{"formula": "Pd5In", "sg": "Cmmm", "case": "+2.4% shear strain between [010] and [100]", "xc": "r²SCAN", "DOS near E_F (about ±0.2 eV) [states/eV per atom]": 0.841, "total energy per atom referenced to zero strain [meV atom⁻¹]": 2.267, "shear stress τ [GPa]": 1.922}
{"formula": "hexagonal Co3Cu", "sg": "P-6m2", "xc": "WC", "DOS near E_F (about ±0.2 eV) [states/eV per atom]": 0.982, "⟨v_F⟩ [10⁵ m/s]": 2.762, "degree of spin polarisation around E_F [%]": -64.30, "maximum atom-resolved spin moment [μ_B]": 1.611}
{"formula": "hexagonal TiNiGe", "sg": "P-62m", "case": "at p = 20 GPa", "xc": "TPSS", "DOS near E_F (about ±0.2 eV) [states/eV per atom]": 0.605}
{"formula": "cubic Y3Tl", "sg": "Pm-3m", "case": "biaxially strained by +0.75% in the (111) plane", "xc": "r²SCAN", "DOS near E_F (about ±0.2 eV) [states/eV per atom]": 1.516, "⟨v_F⟩ [10⁵ m/s]": 2.259, "total energy per atom referenced to zero strain [meV atom⁻¹]": 1.061, "direction-averaged in-plane stress σ_ip (positive for tension) [GPa]": 0.698}
{"formula": "beta-MoGe2", "sg": "I4/mmm", "case": "+2.4% biaxial strain in the (100) plane", "xc": "r²SCAN", "DOS near E_F (about ±0.2 eV) [states/eV per atom]": 0.230, "⟨v_F⟩ [10⁵ m/s]": 3.960, "total energy per atom referenced to zero strain [meV atom⁻¹]": 19.23, "direction-averaged in-plane stress σ_ip (positive for tension) [GPa]": 8.109}
{"formula": "D03 Cu3Al", "case": "-0.5% axial strain in the [111] direction", "xc": "LDA", "DOS near E_F (about ±0.2 eV) [states/eV per atom]": 0.257, "⟨v_F⟩ [10⁵ m/s]": 12.01, "total energy per atom referenced to zero strain [meV atom⁻¹]": 0.304, "uniaxial stress σ (positive in tension) [GPa]": -1.524}
{"formula": "Cr2Rh3", "sg": "I4/mmm", "case": "+6.75% shear strain between [110] and [001]", "xc": "GGA-PBEsol", "DOS near E_F (about ±0.2 eV) [states/eV per atom]": 0.986, "total energy per atom referenced to zero strain [meV atom⁻¹]": 32.28, "shear stress τ [GPa]": 11.81}
{"formula": "monoclinic TiAl5TaRe2", "sg": "Cm", "case": "in the unit cell of TiAl5TaMn2", "xc": "r²SCAN", "DOS near E_F (about ±0.2 eV) [states/eV per atom]": 0.463}
{"formula": "trigonal TaZrSTe3", "sg": "P3m1", "xc": "vdW-DF3-opt2", "DOS near E_F (about ±0.2 eV) [states/eV per atom]": 0.659}
{"formula": "B2 NiTi", "sg": "Pm-3m", "xc": "GGA-PBEsol", "DOS near E_F (about ±0.2 eV) [states/eV per atom]": 1.357, "⟨v_F⟩ [10⁵ m/s]": 3.474}
{"formula": "Mg6SnAl", "sg": "P4/mmm", "case": "+1.5% biaxial strain in the (100) plane", "xc": "MVS", "DOS near E_F (about ±0.2 eV) [states/eV per atom]": 0.340}
{"formula": "orthorhombic HfZr3Mo2Si4", "sg": "Amm2", "xc": "HSE12", "DOS near E_F (about ±0.2 eV) [states/eV per atom]": 0.240}
{"formula": "Co2NiSi2", "sg": "P3m1", "case": "on the lattice of Pd2NiSi2", "xc": "OFR2", "DOS near E_F (about ±0.2 eV) [states/eV per atom]": 0.832, "degree of spin polarisation around E_F [%]": -23.34, "maximum atom-resolved spin moment [μ_B]": 1.963}
{"formula": "cubic MoPt3", "sg": "Pm-3m", "case": "biaxially strained by -0.75% in the (001) plane", "xc": "r²SCAN", "DOS near E_F (about ±0.2 eV) [states/eV per atom]": 0.698, "⟨v_F⟩ [10⁵ m/s]": 3.768, "degree of spin polarisation around E_F [%]": 68.73, "maximum atom-resolved spin moment [μ_B]": 1.672, "total energy per atom referenced to zero strain [meV atom⁻¹]": 1.938, "direction-averaged in-plane stress σ_ip (positive for tension) [GPa]": -2.554}
{"formula": "rhombohedral CoCr2TiSe6", "sg": "R3", "xc": "GGA-PBEsol", "DOS near E_F (about ±0.2 eV) [states/eV per atom]": 0.537, "degree of spin polarisation around E_F [%]": -30.40, "maximum atom-resolved spin moment [μ_B]": 2.552}
{"formula": "rhombohedral Ag2Cu3", "sg": "R-3m", "xc": "r2SCAN+rVV10", "DOS near E_F (about ±0.2 eV) [states/eV per atom]": 0.276}
{"formula": "MnFe", "sg": "P4/mmm", "xc": "TM", "remark": "doubtful", "DOS near E_F (about ±0.2 eV) [states/eV per atom]": 1.505, "⟨v_F⟩ [10⁵ m/s]": 3.133, "energy relative to the CuPt-type phase [meV atom⁻¹]": 26.80}
{"formula": "B2 RuGa", "sg": "Pm-3m", "case": "biaxially strained by -0.75% in the (001) plane", "xc": "GW (G₀W₀@PBEsol)", "DOS near E_F (about ±0.2 eV) [states/eV per atom]": 0.843, "⟨v_F⟩ [10⁵ m/s]": 5.256}
{"formula": "tetragonal FeCo5Ga4", "sg": "P4/mmm", "case": "biaxially strained by +0.8% in the (100) plane", "xc": "r²SCAN", "DOS near E_F (about ±0.2 eV) [states/eV per atom]": 0.342, "degree of spin polarisation around E_F [%]": 42.02, "maximum atom-resolved spin moment [μ_B]": 2.985}
{"formula": "rhombohedral CoNiGe2Si2", "sg": "R3m", "case": "at p = 7.5 GPa", "xc": "LAK", "DOS near E_F (about ±0.2 eV) [states/eV per atom]": 0.198}
{"formula": "Hf6CoGa2", "sg": "P-62m", "case": "at 16 GPa", "xc": "OFR2", "DOS near E_F (about ±0.2 eV) [states/eV per atom]": 0.988}
{"formula": "tetragonal copper iron sulfide (CuFeS2)", "sg": "P-4m2", "xc": "WC", "remark": "doubtful", "DOS near E_F (about ±0.2 eV) [states/eV per atom]": 0.887, "⟨v_F⟩ [10⁵ m/s]": 3.230}
{"formula": "Fe5Ir", "sg": "P4/mmm", "xc": "GGA-PBEsol", "DOS near E_F (about ±0.2 eV) [states/eV per atom]": 1.073, "degree of spin polarisation around E_F [%]": 11.59, "maximum atom-resolved spin moment [μ_B]": 2.264, "local orbital moment on the most magnetic species [μ_B]": 0.047}
{"formula": "tetragonal In2O2Te", "sg": "I4/mmm", "xc": "HSE12", "DOS near E_F (about ±0.2 eV) [states/eV per atom]": 0.137}